Simulation summary

compound & space group & method & remark & energy of mixing from Cr2B and V2B in the I4/mcm structure [meV/atom] \\
\hline
V3CrB2 & Fmm2 & DFT (r2SCAN) & doubtful: the cell and its end members may not have kept one structure & -1.991 \\
CrVB & Ima2, No. 46 & DFT (r2SCAN) & doubtful: the cell and its end members may not have kept one structure & -13.02 \\